clean TiN(100), surface Ti atom (bonded to 5 N, and to 2 C of the adsorbate; 0.3 Å above the adsorbate-free surface's top heavy atom) beside intact adsorbed tricarbonyl(2,3-dimethylbutadiene)ruthenium, adsorbed at a surface density of 0.86 × 10¹⁴ per cm² by PBEsol ΔSCF on r2SCAN+rVV10 geometries (remark: its lab check passed, but had no case like this) -> ΔBE(Ti 2p3/2) vs. the substrate peak 0.12 eV
bare C54-TiSi2(001), surface Ti atom (bonded to 8 Si, and to F of the adsorbate; 0.1 Å above the adsorbate-free surface's top heavy atom; one of 3 alike) beside reacted SF6 (split into F3S (on Si) and 3 × F (on Ti)), coverage 0.64 per nm² by r2SCAN ΔSCF on r2SCAN+rVV10 geometries (remark: its lab check passed, but had no case like this; the thin slab distorts; the surface is metastable, as it has a lower form; other products may be lower) -> ΔBE(Ti 2p3/2) vs. the substrate peak 1.11 eV, initial-state part of BE(Ti 2p3/2) − BE(substrate Ti 2p3/2) 1.30 eV, final-state (screening) contribution to the Ti 2p3/2 binding energy shift from the substrate line -0.19 eV
hydroxylated anatase TiO2(001) surface (4.7 terminal OH/nm²), surface Ti atom (bonded to 4 O, and to S of the adsorbate; 1.5 Å below the adsorbate-free surface's top heavy atom) beside the adsorbed product of the step OH* + EtSH → SEt* + H2O, adsorbed at a surface density of 0.78 × 10¹⁴ per cm² by r2SCAN ΔSCF on r2SCAN+rVV10 geometries (remark: its lab check passed, but had no case like this; the real surface's full reconstruction is left out; the product may have lower forms; less sure for a transition metal in a compound) -> ΔBE(Ti 2p3/2) vs. the substrate peak -0.70 eV, initial-state part of BE(Ti 2p3/2) − BE(substrate Ti 2p3/2) -0.68 eV, final-state (screening) contribution to the Ti 2p3/2 binding energy shift from the substrate line -0.02 eV